Calculated properties

Compound, Case, Theory, Remark, Result
gas-phase reaction AsI3 → AsI2 + I, -, a collision-limit estimate on ωB97M-V//PBE0-D3(BJ), not checked against measurements, log10 of an upper bound on the high-pressure rate constant in s⁻¹ (200 °C) -1.2; log10 of an upper bound on the high-pressure rate constant in s⁻¹ (300 °C) 2.0; log10 of an upper bound on the high-pressure rate constant in s⁻¹ (400 °C) 4.2
the gas-phase reaction Rh(hfac)(chd) → Rh(hfac) + chd, "chd: 1,3-cyclohexadiene, hfac: hexafluoroacetylacetonato", a collision-limit estimate on ωB97M-V//PBE0-D3(BJ), "not checked against measurements; unsure, as CCSD(T) disagrees; a ground state's spin is unsure", log10 of an upper bound on the high-pressure rate constant in s⁻¹ (200 °C) -11.3; log10 of an upper bound on the high-pressure rate constant in s⁻¹ (300 °C) -5.6; log10 of an upper bound on the high-pressure rate constant in s⁻¹ (400 °C) -1.6
gas-phase reaction Bi(NHMe)3 → Bi(NHMe)2 + NHMe, -, a collision-limit estimate on ωB97M-V//PBE0-D3(BJ), not checked against measurements, log10 of an upper bound on the high-pressure rate constant in s⁻¹ (200 °C) -4.0; log10 of an upper bound on the high-pressure rate constant in s⁻¹ (300 °C) 0.0; log10 of an upper bound on the high-pressure rate constant in s⁻¹ (400 °C) 2.9
gas-phase reaction [PbH2]2 → 2 PbH2, -, a collision-limit estimate on CCSD(T)//PBE0-D3(BJ), not checked against measurements, log10 of an upper bound on the high-pressure rate constant in s⁻¹ (200 °C) 2.2; log10 of an upper bound on the high-pressure rate constant in s⁻¹ (300 °C) 4.7; log10 of an upper bound on the high-pressure rate constant in s⁻¹ (400 °C) 6.5
gas-phase reaction YCp3(CO) → YCp3 + CO, -, a collision-limit estimate on CCSD(T)//PBE0-D3(BJ), not checked against measurements, log10 of an upper bound on the high-pressure rate constant in s⁻¹ (200 °C) 12.9
gas-phase reaction SbCl2(NEt2) → SbCl2 + NEt2, -, a collision-limit estimate on CCSD(T)//PBE0-D3(BJ), not checked against measurements, log10 of an upper bound on the high-pressure rate constant in s⁻¹ (200 °C) -7.1; log10 of an upper bound on the high-pressure rate constant in s⁻¹ (300 °C) -2.5; log10 of an upper bound on the high-pressure rate constant in s⁻¹ (400 °C) 0.7
gas-phase reaction SnF4(PMe3) → SnF4 + PMe3, -, a collision-limit estimate on CCSD(T)//PBE0-D3(BJ), not checked against measurements, log10 of an upper bound on the high-pressure rate constant in s⁻¹ (200 °C) 4.0; log10 of an upper bound on the high-pressure rate constant in s⁻¹ (300 °C) 6.5; log10 of an upper bound on the high-pressure rate constant in s⁻¹ (400 °C) 8.2
gas-phase reaction CoF3 → CoF2 + F, -, a collision-limit estimate on PBE0-D3(BJ), not checked against measurements, log10 of an upper bound on the high-pressure rate constant in s⁻¹ (200 °C) -15.8; log10 of an upper bound on the high-pressure rate constant in s⁻¹ (300 °C) -10.2; log10 of an upper bound on the high-pressure rate constant in s⁻¹ (400 °C) -6.3